Computed values

Q: What does PBE give for titanium zirconium niobium silicide (TiZr₂NbSi₄) (Pmmm) (biaxially strained by +1.2% in the (001) plane)?
A: The density of states N(E) averaged over approximately E_F ± 0.2 eV is 0.515 states/eV per atom.

Q: What does r2SCAN give for PtCu₂Al₃ intermetallic (P4/mmm)?
A: The mean atomic volume is 14 Å^3/atom.

Q: What does r2SCAN give for FeRu intermetallic (Fd3̄m) (remark: not the ground state; doubtful: it includes the strain energy of another functional's geometry)?
A: The energy per atom referenced to the R3̄m atomic arrangement is -2.404 meV atom⁻¹.

Q: What does SevenNet-l3i5 (machine-learned potential) give for HgAlInTe2Se2 (C2) (remark: without LO-TO splitting)?
A: The highest optical phonon frequency at Γ is 328 cm⁻¹.

Q: What does LDA give for gamma-gallium selenide (R3m) (biaxially strained by +1.2% in the (0001) plane)?
A: The hole eff. mass (directional harmonic avg.) is 0.131 m0, the strain-induced change in total energy is 2.221 meV atom⁻¹ and the direction-averaged in-plane stress σ_ip (positive for tension) is 1.376 GPa.
As measured, GaSe (phase not stated) has a hole mass of 0.5 m_e (density-of-states, approximate value, p-type, Hall constant).

Q: What does PBE give for NiO (nickel oxide) (P4₂/mmc) (+1% uniaxial deformation along [100])?
A: The computed energy gap is 0.0 eV.
When unstrained NiO (rock salt, Fm-3m) is measured, the band gap is 3.7 eV.

Task: estimate the SevenNet-l3i5 (machine-learned potential) result for calcium ruthenium hafnium oxide (CaRu₂HfO₆) (R32) (remark: without LO-TO splitting).
Answer: highest optical phonon frequency at Γ 605 cm⁻¹

Task: estimate the r2SCAN result for MnCoNi6 (P4/mmm) (+1.6% biaxial strain in the (001) plane).
Answer: density of states N(E) averaged over approximately E_F ± 0.2 eV 0.897 states/eV per atom, spin polarization around the Fermi energy -65.80 % and largest local magnetic moment (spin contribution) 3.650 Bohr magnetons

Task: estimate the optB86b-vdW result for Ta₂Nb₂AsP₃ (Pmm2) (+2.4% uniaxial deformation along [100]) (remark: doubtful: the k-mesh, or the interpolation on it, may be too coarse).
Answer: density of states N(E) averaged over approximately E_F ± 0.2 eV 0.122 states/eV per atom

Q: What does r2SCAN give for calcium hafnium cadmium carbide (Ca₃Hf₃Cd₂C₂) (P4̄m2)?
A: The density of states N(E) averaged over approximately E_F ± 0.2 eV is 0.764 states/eV per atom.

Q: What does LDA give for BN (boron nitride) (P6̄m2) (biaxially strained by -1.6% in the (0001) plane)?
A: The strain-induced change in total energy is 16.18 meV atom⁻¹ and the direction-averaged in-plane stress σ_ip (positive for tension) is -19.29 GPa.

Q: What does PBEsol give for iron cobalt nickel boride (FeCo₂NiB₄) (Pm)?
A: The lattice parameter a is 3.906 Å, the cell length b is 3.049 Å, the lattice constant c is 5.107 Å, the ρ is 7.525 g/cm³, the mean nearest-neighbour (NN) spacing is 1.949 Å and the β (conventional cell) is 90.96 deg.